1. trigonal In$_{2}$TeS$_{5}$ (P3m1, trigonal): r²SCAN+rVV10 energy of formation -0.44 eV per atom
2. orthorhombic Ni$_{2}$CoGe$_{2}$ (Pmn2$_{1}$, orthorhombic): r2SCAN energy of formation -0.19 eV per atom